Computed values

compound & space group & case & method & remark & result \\
\hline
chalcopyrite MgSiP$_{2}$ & I$\bar{4}$2d, #122 & Au-on-Mg substitution, 1 in 16 & r2SCAN & - & a 5.719 Å; c-axis lattice parameter 10.16 Å; ⟨d$_{NN}$⟩ (dopant site, 4-fold coordination) 2.470 Å; relative change in volume per atom -0.427 % \\
V3W3Mo2 & Immm & (100) surface, 7.7 Å film & PET-OMAD-S (machine-learned potential) & - & surface energy per unit area 3.56 J m⁻² \\
Cs-Sr-Mg-Bi compound Cs$_{2}$SrMgBi$_{2}$ & P$\bar{4}$m2, #115 & neutral vacant Sr site, 24-atom cell & PBEsol & - & total spin magnetic moment of the cell 2 Bohr magnetons; largest single-site spin moment (m$_{max}$) 0.223 Bohr magnetons \\
Sn$_{2}$Te$_{2}$Se & R$\bar{3}$m, #166 & - & r2SCAN+rVV10 & - & enthalpy of formation -0.30 eV/atom \\
Ag-Cu compound Ag$_{3}$Cu$_{2}$ & I4/mmm, #139 & - & r2SCAN+D4 & - & enthalpy of formation 0.07 eV/atom \\
Mg$_{4}$SiGeO$_{8}$ & F$\bar{4}$3m, #216 & - & rigid-ion Morse (force field) & - & Voigt–Reuss–Hill shear modulus 89.30 GPa; Hill Young's modulus E$_{H}$ 228.8 GPa; highest Γ-point phonon frequency of the simulation cell 895.5 cm⁻¹; energy of mixing ΔE$_{mix}$ (reference states: Mg$_{2}$SiO$_{4}$ and Mg$_{2}$GeO$_{4}$, both in space group Fd$\bar{3}$m) 4.809 meV per atom; polycrystalline Poisson's ratio ν (Hill average) 0.281; longitudinal acoustic velocity (polycrystalline average) 8.730 km s⁻¹ \\
indium gallium selenide (InGa$_{3}$Se$_{4}$) & - & Ge-on-Ga substitution (site 3 of 3) in a sheet, 1 in 12 & r2SCAN+rVV10 & doubtful & substitution energy 1.92 eV \\
(100) BeCd$_{2}$SeTe$_{2}$ surface & I$\bar{4}$m2, #119 & 4.2 Å film & HSE06 & - & CBM depth below vacuum 3.15 eV \\
hafnium tin germanide (Hf$_{6}$Sn$_{2}$Ge) & P$\bar{6}$2m, #189 & (10$\bar{1}$0) surface plane, 19.6 Å film & r2SCAN & - & surface energy per unit area 1.94 J m⁻² \\
tungsten indium oxide (WInO$_{4}$) & Cmmm, #65 & (010) surface plane, 7.0 Å film & HSEsol & - & electron work function 4.61 eV \\
silver zinc indium sulfide (AgZn$_{3}$InS$_{5}$) & P1, #1 & Cd-on-Zn substitution (site 1 of 6), 1 in 12 & HSE06 & - & calculated maximum bandgap in the neighbourhood of the Fermi energy 2.358 eV; calculated occupied-unoccupied gap 2.358 eV \\
Ga$_{3}$AlAsSb$_{3}$ & P1, #1 & neutral vacant Ga site (site 1 of 3), 32-atom cell, from the pure elements & HSE06 & doubtful: it includes the strain energy of another functional's geometry & defect formation enthalpy ΔH$_{f}$ 3.28 eV \\
Ba-La-Zn compound BaLa$_{2}$Zn$_{3}$ & P4/mmm, #123 & - & PET-OMAD-S (machine-learned potential) & doubtful: it relaxed to a cell whose proportions differ from the given one's by over 8% & Voigt–Reuss–Hill shear modulus 14.94 GPa; Hill Young's modulus E$_{H}$ 39.83 GPa; stiffness matrix element C11 50.43 GPa; stiffness matrix element C12 40.91 GPa; stiffness matrix element C13 31.98 GPa; stiffness matrix element C33 49.39 GPa \\
barium strontium oxide (BaSr$_{3}$O$_{4}$) & Pm$\bar{3}$m, #221 & Se-on-O substitution (next to 2 Ba and 4 Sr), 1 in 16 & PBE0 & - & calculated maximum bandgap in the neighbourhood of the Fermi energy 4.131 eV; calculated occupied-unoccupied gap 4.131 eV \\
silver oxide (Ag$_{3}$O) & P$\bar{3}$1m, #162 & - & r2SCAN & - & enthalpy of formation -0.13 eV/atom \\
Mg-Sc-Pt compound MgScPt & Pnma, #62 & (001) surface plane, 12.4 Å film & LDA & - & calculated band-gap energy 0.00 eV \\
Y-Ni-Cu compound YNiCu & Pmma, #51 & (100) surface plane, 10.0 Å film & PBEsol & doubtful & DOS within ~0.2 eV of E$_{F}$ 0.703 states/eV per atom \\
Zn3SSeTe & Imm2, orthorhombic & (100) surface, 6.1 Å slab & rVV10 & - & CBM depth below vacuum 3.97 eV \\
calcium silver rhodium hydride (CaAgRhH$_{6}$) & F$\bar{4}$3m, #216 & - & GW (G₀W₀@PBEsol) & - & calculated maximum bandgap in the neighbourhood of the Fermi energy 3.526 eV; calculated occupied-unoccupied gap 3.526 eV \\
Ir-Au compound IrAu$_{8}$ & I4/mmm, #139 & - & LDA & - & DOS within ~0.2 eV of E$_{F}$ 0.544 states/eV per atom \\
cesium lead fluoride (Cs$_{2}$PbF$_{6}$) & P$\bar{3}$m1, #164 & (11$\bar{2}$0) surface plane, 12.8 Å film & HISS+SOC & - & calculated smallest valence-to-conduction band gap at the same k-point 6.500 eV \\
Ba2SrNBi & P4/mmm & neutral Sr-on-Ba antisite, 30-atom cell & r2SCAN & - & mean outward relaxation of the nearest neighbours around the defect -0.083 Å; maximum displacement of a host atom from its unrelaxed position 0.083 Å \\
Ni3InAl2 & P4/mmm & (110) surface, 8.3 Å film & HSE06 & doubtful: it includes the strain energy of another functional's geometry & surface energy per unit area 1.47 J m⁻² \\
tantalum sulfide (Ta$_{2}$S$_{3}$) & - & (110) thin film, about 11 Å thick & PBEsol & - & electron work function 3.50 eV \\
Ni$_{2}$P$_{2}$O$_{7}$ & C2/m, #12 & neutral vacant O site (site 3 of 3), 33-atom cell & PBEsol & not the ground state & total spin magnetic moment of the cell 12 Bohr magnetons; largest single-site spin moment (m$_{max}$) 1.637 Bohr magnetons \\
(100) BaPt$_{2}$GeBi surface & P2$_{1}$/m, #11 & 9.5 Å film & r2SCAN & - & electron work function 3.44 eV \\
titanium nitride (Ti$_{4}$N$_{5}$) & I4/m, #87 & (100) surface plane, 9.9 Å film & r2SCAN & - & surface energy per unit area 1.54 J m⁻² \\
Ti-Au-Ag compound Ti$_{4}$AuAg & P4/mmm, #123 & neutral vacant Au site, 24-atom cell & r2SCAN & - & DOS within ~0.4 eV of E$_{F}$ 0.764 states/eV per atom \\
Ir-Rh-Ni-Al compound IrRhNi$_{2}$Al$_{4}$ & R$\bar{3}$m, #166 & (11$\bar{2}$0) surface plane, 6.2 Å film & vdW-DF2 & - & DOS within ~0.2 eV of E$_{F}$ 0.489 states/eV per atom \\
Co3PtPd & R3m & (11-20) surface, 5.3 Å film & LDA & - & DOS within ~0.2 eV of E$_{F}$ 1.187 states/eV per atom; near-E$_{F}$ spin polarization -80.07 %; largest single-site spin moment (m$_{max}$) 2.022 Bohr magnetons \\
Hf-Nb-Mo compound HfNb$_{2}$Mo & P4/mmm, #123 & - & PET-MAD-S 1.6 (machine-learned potential) & without LO-TO splitting & highest phonon wavenumber at q = 0 (without LO–TO splitting) 215 cm⁻¹ \\
(11$\bar{2}$0) InSbTe$_{2}$ surface & R3m, #160 & 10.7 Å film & PBEsol & - & surface energy per unit area 0.32 J m⁻² \\